First-principles data

Crystal  Space group  System  Theory  Remark  Result
alpha-quartz GeO2  P3121  vacancy of Ge, charge -1, spin 1/2, about C1 symmetry, nucleus: Ge with 4 O at 1.73 to 1.74 Å, 4.42 Å from the atom with the most spin  DD-PBE0 on HSE06 geometries  this charge is never the stable one; the isotropic part lacks core polarization  isotropic ⁷³Ge hyperfine coupling a 0.79 MHz; axial ⁷³Ge hyperfine coupling b (A∥ = a + 2b) 0.03 MHz
clean Ru(0001)  -  O atom (bonded to 2 H, and to Ru of the surface) of intact adsorbed H2O, coverage 0.99 per nm²  PBEsol ΔSCF on r2SCAN+rVV10 geometries  -  core-level O 1s binding energy (from the Fermi level, calibrated to one measured line) 533.11 eV
the reaction Rh(CH2CHCH2)* + O* → Rh* + CH2CH(CH2)O* on Rh(211)  -  -  RPBE//rev-vdW-DF2  -  activation barrier from the separately adsorbed reactants 2.02 eV
Ru₃YB₂  P6/mmm, No. 191  r2SCAN structure  PBEsol + Boltzmann transport with a constant mean free path  not checked against measurements  transverse orbital magnetoresistance Δρ/ρ (averaged over three axes, with field times mean free path at 100 T nm) 1.9 %; transverse orbital magnetoresistance Δρ/ρ (averaged over three axes, with field times mean free path at 1000 T nm) 39 %; longitudinal orbital magnetoresistance Δρ/ρ (averaged over three axes, with field times mean free path at 100 T nm) 0.93 %; longitudinal orbital magnetoresistance Δρ/ρ (averaged over three axes, with field times mean free path at 1000 T nm) 16 %
t-BaTiO₃ with V_O at the 180° DW on (100)  -  with a and b clamped to SrTiO3, charge +2, defect at (0.5, 0, 0.5) of the non-polar parent's cell, one defect per 65 Å² of wall, wall moving held flat  LDA on r2SCAN+rVV10 geometries  not checked against measurements; may not be converged with the cell's length  barrier for the same area of wall without the defect 0.350 eV
clean W(110)  -  reaction MoCp2H2 → MoH(C5H5)2* + H* (MoCp2H2 = bis(cyclopentadienyl)dihydridomolybdenum) at a full inhibitor layer of (dimethylamino)trimethylsilane (bound by SiMe3(NMe2) → SiC5H14N* + ½ H2; 2.0 per nm²), less one molecule per cell,, 1.48 nm² cell  rev-vdW-DF2//r2SCAN+rVV10  not checked against measurements  reaction energy (from the separated reactants to the adsorbed products) -3.61 eV
CoSi₂  Fm-3m, No. 225  Ni substitutional on Co (Ni_Co)  RPBE + defect scattering theory  not checked against measurements  residual resistivity in the dilute limit 0.605 μΩ cm per at.%
amorphous phase of In-Ga-Zn-O with 5:1:6 cation stoichiometry  -  In atom (bonded to 5 O; 3.27 Å from the defect) at interstitial H (charge -1; as H on metal; nearest metals Zn at 1.6 Å, In at 2.0 Å, Zn at 3.0 Å, Ga at 3.1 Å and Zn at 3.2 Å)  r²SCAN  such values missed their lab check, which had only other elements; a learned potential made the glass; usually not the lowest form at this charge  quadrupole coupling C_Q of ¹¹⁵In 344 MHz; field-gradient asymmetry η 0.72
Sc-terminated ScSi(010) surface with one Sc atom at 4.8 Å depth replaced by O  -  axes c < a < b, O relaxes off the site  rev-vdW-DF2  this method missed its lab check on pure metals  substitution energy (O taken from gaseous H2O minus H2, Sc returned to solid Sc) 2.20 eV
β-Ga₂O₃  C2/m, No. 12  V_O, threefold (two octahedral Ga neighbors) O site, neutral, 1e20 defects/cm³  r2SCAN + T-matrix and Boltzmann transport  this method missed its lab check; the longest shear waves are probably too slow; a lower structure may have been missed; this charge state may not be the stable one  mean phonon-defect scattering rate (1 THz) 9.2 ns⁻¹
amorphous phase of In-Ga-Zn-O with 2:1:1 cation stoichiometry  -  O atom (bonded to 2 In and 1 Ga; 3.05 Å from the defect) at interstitial H (charge -1; as H on metal; nearest metals In at 1.7 Å, Zn at 2.3 Å, Ga at 3.0 Å, In at 3.4 Å and In at 3.4 Å)  LAK on r2SCAN geometries  such values missed their lab check; a learned potential made the glass; usually not the lowest form at this charge  quadrupole coupling C_Q of ¹⁷O 4.18 MHz
V_O near the Si₄O₅N₂/Si(001) interface  -  0.6 Å into the Si from interface 2, at a site bonded to 2 Si  HSE06  one site in one model; shallow levels aren't counted; a nearby site is lower; a lower state of another sort isn't counted  stable charge across the gap of Si 0.00 e
amorphous SiOCN with 11% H (modelled as Si40O40N18C10H14)  -  one triplet O2 molecule, at one cell's bottleneck, in a ring of 9 Si, 2 C, 4 N and 3 O atoms, centred 1.97 Å from the nearest atom of the undisturbed glass, closest contact O to H 2.37 Å  r2SCAN+rVV10  not checked against measurements; the glass is a bond-switching model; the search can miss sites where the gas takes an electron or reacts  barrier to permeation (highest point of the easiest path through the glass, relative to the free gas) 0.72 eV; barrier to diffusion (highest point of the easiest path through the glass, relative to the lowest site) 1.05 eV; zero-point correction to the barrier to permeation 0.04 eV
gas-phase reaction ZrCl3(OiPr) → ZrCl2(OiPr) + Cl  -  -  PBE0-D3(BJ)  not checked against measurements  bond dissociation enthalpy at 298 K 484.1 kJ/mol; reaction entropy at 298 K and 1 bar 139 J/(mol K)
bare (010) surface of NiSi (space group Pnma, b < a and b < c)  -  surface Si atom (bonded to 4 Ni and Si, and to N of the adsorbate; level with the adsorbate-free surface's top heavy atom) beside intact adsorbed HNEtMe, coverage 0.89 per nm²  r2SCAN+rVV10  the thin slab distorts; the surface is metastable, as it has a lower form  shortest bond length Si-Ni 2.24 Å; longest bond length Si-Ni 2.41 Å; bond length Si-Si 2.47 Å; bond length Si-N (to the adsorbate) 1.95 Å
β-Ga2O3 (C2/m) with Sc on 4.17% of the Ga sites (1.6×10²¹ cm⁻³)  -  periodic array of neutral dopants, site beside 6 O, at the undoped r2SCAN lattice, site symmetry m, no spin-orbit coupling  HSE06 on r2SCAN geometries  this method missed its lab check  computed change in the band gap on doping (between the host-like band edges) 0.155 eV